DFT results

At the rev-vdW-DF2 level, (3-aminopropyl)triethoxysilane adsorbed on bare Ru(0001) (coverage 0.63 per nm², intact) shows a shortest bond from adsorbate N to surface Ru of 2.25 Å.